{"compound": "reaction Mo(CH3NCH2)(N(CH3)2)* → Mo(N(CH3)2)* + CH3NCH2* on Mo(321)", "method": "harmonic transition-state theory on r²SCAN+rVV10//rev-vdW-DF2", "remark": "the same calculation in rev-vdW-DF2 missed its lab check on barriers", "log10 of the forward rate constant in s⁻¹ (200 °C)": 5.1, "log10 of the forward rate constant in s⁻¹ (300 °C)": 6.6, "log10 of the forward rate constant in s⁻¹ (400 °C)": 7.6, "log10 of the backward rate constant in s⁻¹ (300 °C, per site at unit coverages)": 6.5}
{"compound": "elementary step SiHCl2* + * → SiHCl* + Cl* on Ir(111)", "method": "harmonic transition-state theory on RPBE//rev-vdW-DF2", "log10 of the forward rate constant in s⁻¹ (200 °C)": 7.2, "log10 of the forward rate constant in s⁻¹ (300 °C)": 8.1, "log10 of the forward rate constant in s⁻¹ (400 °C)": 8.7, "log10 of the backward rate constant in s⁻¹ (300 °C, per site at unit coverages)": 7.1}
{"compound": "the reaction Si(CH3)2* → SiCH3* + CH3* on W(110)", "method": "harmonic transition-state theory on optB88-vdW//rev-vdW-DF2", "remark": "the same calculation in rev-vdW-DF2 missed its lab check on barriers", "log10 of the forward rate constant in s⁻¹ (200 °C)": 11.1, "log10 of the forward rate constant in s⁻¹ (300 °C)": 11.4, "log10 of the forward rate constant in s⁻¹ (400 °C)": 11.6, "log10 of the backward rate constant in s⁻¹ (300 °C, per site at unit coverages)": 2.9}
{"compound": "elementary step CH3CHC(O)CHCCHCHCH* + O* → CH3CHC(O)CHCCHCHC* + OH* on Ru(0001)", "method": "harmonic transition-state theory on RPBE//rev-vdW-DF2", "log10 of the forward rate constant in s⁻¹ (200 °C, per site at unit coverages)": -1.6, "log10 of the forward rate constant in s⁻¹ (300 °C, per site at unit coverages)": 1.0, "log10 of the forward rate constant in s⁻¹ (400 °C, per site at unit coverages)": 2.8, "log10 of the backward rate constant in s⁻¹ (300 °C, per site at unit coverages)": 4.2}
{"compound": "reaction SiHCH3* → CH3* + SiH* on Si/Ti-terminated C54-TiSi2(131) (axes a < b < c)", "method": "harmonic transition-state theory on RPBE//rev-vdW-DF2", "log10 of the forward rate constant in s⁻¹ (200 °C)": 3.3, "log10 of the forward rate constant in s⁻¹ (300 °C)": 4.9, "log10 of the forward rate constant in s⁻¹ (400 °C)": 6.1, "log10 of the backward rate constant in s⁻¹ (300 °C, per site at unit coverages)": 8.5}
{"compound": "CF3C(O)2CHC(CF3)O* → CHC(CF3)O* + CF3C(O)O* on Rh(211)", "method": "harmonic transition-state theory on rev-vdW-DF2", "remark": "this method missed its lab check on barriers", "log10 of the forward rate constant in s⁻¹ (200 °C)": 7.9, "log10 of the forward rate constant in s⁻¹ (300 °C)": 8.9, "log10 of the forward rate constant in s⁻¹ (400 °C)": 9.7, "log10 of the backward rate constant in s⁻¹ (300 °C, per site at unit coverages)": -2.2}
{"compound": "H abstraction from adsorbed SiH3OC(CH3)(CHC(CH3)(O)), giving SiH2OC(CH3)(CHC(CH3)(O))* + H*, on Ni(111)", "method": "harmonic transition-state theory on rev-vdW-DF2", "remark": "this method missed its lab check on barriers; a lower, chelated state may have been missed; it probably has a faster way to split; no saddle was found on the path; further bonds break past the saddle", "log10 of the forward rate constant in s⁻¹ (200 °C)": 13.0, "log10 of the forward rate constant in s⁻¹ (300 °C)": 13.1, "log10 of the forward rate constant in s⁻¹ (400 °C)": 13.1}
{"compound": "bond-breaking step that turns adsorbed HN(CH3)2 into adsorbed N(CH3)2 plus hydrogen adatom on Al/Ni-terminated NiAl(110)", "method": "harmonic transition-state theory on r²SCAN+rVV10//rev-vdW-DF2", "remark": "the same calculation in rev-vdW-DF2 missed its lab check on barriers", "log10 of the forward rate constant in s⁻¹ (200 °C)": 3.5, "log10 of the forward rate constant in s⁻¹ (300 °C)": 5.2, "log10 of the forward rate constant in s⁻¹ (400 °C)": 6.4, "log10 of the backward rate constant in s⁻¹ (300 °C, per site at unit coverages)": 7.1, "log10 of the reaction probability per collision from the gas (300 °C)": -1.8}